Simulation summary

1. nitrogen substituting for oxygen in amorphous indium gallium zinc oxide (In:Ga:Zn = 3:2:1), charge 0, with N bonded to Zn at 1.98 Å, In at 2.10 Å, In at 2.15 Å: r²SCAN (remark: a learned potential made the glass) Bader charge of that N -1.06 e
2. Ge(100)-(2×1) with the dangling bond of each dimer atom saturated by H, band of the symmetric N-C stretch of CH3 bonded to N (mixed with the rock of CH3 bonded to N; one mode per cell) at the reacting site after the step Ge-H* + SiMe3(NMe2) → Ge-NMe2* + SiHMe3, 1.3 nm² cell: rev-vdW-DF2 (remark: the product may have lower forms) harmonic wavenumber 927 cm-1
3. amorphous InGaZnO4 (cooled at 3 K/ps), In atom (bonded to 5 O; 2.72 Å from the defect) at an O vacancy (charge +2; the missing O was bonded to 1 In, 1 Ga and 1 Zn; nearest metals Zn at 2.2 Å, Ga at 2.5 Å, In at 2.7 Å, Ga at 3.2 Å and In at 3.4 Å): HSE06 on r²SCAN geometries (remark: such values missed their lab check, which had only other elements; a learned potential made the glass) quadrupole coupling C_Q of ¹¹⁵In -487 MHz
4. β-phase Ga2O3 (C2/m) at a doping level of 1.6×10²¹ cm⁻³ (Zr substituting for 4.17% of the Ga atoms), periodic array of neutral dopants, site beside 6 O, at the undoped r2SCAN lattice, site symmetry m, no spin-orbit coupling: r²SCAN (remark: not checked against measurements) number of free electrons per dopant 1
5. zinc-blende boron monophosphide, As_B center, charge +1, 1 unpaired electron, no free-carrier scattering, 1e20 defects/cm³: r²SCAN + T-matrix and Boltzmann transport (remark: this method missed its lab check on dopants that give free carriers; leaves out scattering by the defect's spin or reorientation) lattice thermal conductivity at 300 K (free paths limited by boundaries to 20 nm) 26.1 W/(m K), lattice thermal conductivity at 300 K (free paths limited by boundaries to 100 nm) 54.9 W/(m K), lattice thermal conductivity at 300 K (free paths limited by boundaries to 1000 nm) 85.7 W/(m K)
6. adsorbed AlCl on the (111) surface of nickel, 0.85 nm² cell: optB88-vdW//rev-vdW-DF2 (remark: not checked against measurements) mean adsorption energy per adsorbate (negative if bound) (9.4 per nm²) -2.96 eV, mean adsorption energy per adsorbate (negative if bound) (10.6 per nm²) -2.74 eV
7. clean W(110), WCl5 adsorbed on a full inhibitor layer of butanethiol (bound by BuSH → C4H9* + S* + ½ H2; 2.7 per nm²), 1.48 nm² cell, gas at 10 Pa: transition-state theory on optB88-vdW//r²SCAN+rVV10 (remark: not checked against measurements; it binds more strongly between the inhibitors; the adsorbed precursor is ionized, so this holds only at about one per cell; with estimated vibrations) log10 of the equilibrium fractional coverage by the intact molecule, ignoring reactions (400 °C) -2.6
8. second transition state in the aqueous cleavage of the Ge-Ge bond of GeHF2-GeH3 (a cluster model of germanium) by HF, 3 further explicit waters, etchant at 1 mol/L, associative path; at this point: Ge-Ge breaks: B3LYP-D4/C-PCM (remark: the vibrations don't confirm a saddle) Ge-Ge distance (bond to the leaving group) 3.560 Å, magnitude of the imaginary frequency 28 cm-1
9. Ruddlesden-Popper phase Ca4Sn3O10, stress-free, space group P21/c, the ideal Ruddlesden-Popper cell's axes a ≤ b, single domain at 0 K and fixed strain: PBEsol (remark: the Ruddlesden-Popper cell can't hold tilts that may lower it) lowest principal static permittivity 14.3, middle principal static permittivity 14.9, highest principal static permittivity 17.0
10. reaction Sb(CF3)(g) + e⁻ → Sb(g) + CF3⁺(g) + 2e⁻: PBE0-D3(BJ)//ωB97X-D3(BJ) (remark: not checked against measurements) thermochemical threshold energy at 0 K 11.08 eV
11. hexafluoroacetylacetone (enol) adsorbed on hydroxylated anatase TiO2(001), with 4.7 terminal OH per nm², coverage 0.78 per nm², intact: r²SCAN+rVV10 (remark: the real surface's reconstruction is left out) net Bader charge on the adsorbate -0.01 e, vacuum level shift on adsorption -0.11 eV
12. OH-terminated α-cristobalite SiO2(101), 4.9 single SiOH/nm², reaction O-H* + AlMe2(OiPr) → O-AlMe(OiPr)* + CH4 (first ligand exchange), 1.63 nm² cell: ωB97M-V//r²SCAN+rVV10 (remark: r2SCAN+rVV10 missed its lab check on barriers) activation barrier (from the adsorbed state) 0.68 eV, transition-state energy (relative to the separated reactants) -0.90 eV, reverse barrier (from the adsorbed products) 2.40 eV
13. the gas-phase dissociation borazine⁺ → H5B3N3 (SMILES [B]1NBNBN1) + H⁺: ωB97M-V//ωB97X-D3(BJ) (remark: not checked against measurements) dissociation energy at 0 K 8.17 eV
14. gas-phase reaction SiH3Cl → SiHCl + H2: transition-state theory on r²SCAN-D4//PBE0-D3(BJ) with Lindemann falloff (remark: the same calculation in ωB97M-V missed its lab check on main-group rates) log10 of the rate constant in s⁻¹ (300 °C, in 100 Pa of N2) -9.8
15. zinc-blende GaAs (F-43m), Au on Ga's site, charge -2: HSE06 (remark: from a small supercell, whose images affect the defect strongly) distance from Au to As (the 4 nearest As) 2.49 Å, stretching force constant between Au and As (the 4 nearest As) 5.3 eV/Å²
16. amorphous In-Ga-Zn-O (In:Ga:Zn = 1:3:2), O atom (bonded to 2 Ga and 1 Zn; 2.50 Å from the defect) at an O vacancy holding two H (charge 0; as two H on metals; the missing O was bonded to 2 Ga and 1 Zn; nearest metals Ga at 1.9 Å, Ga at 2.0 Å, Zn at 2.2 Å, Ga at 3.1 Å and Ga at 3.2 Å): HSE06 on r²SCAN geometries (remark: such values missed their lab check; a learned potential made the glass) quadrupole coupling C_Q of ¹⁷O -3.50 MHz